First-principles data

At the LDA level, the (110) surface of YZrZn2 (Fm-3m) (9.6 Å film) shows a calculated bandgap of 0.0 eV.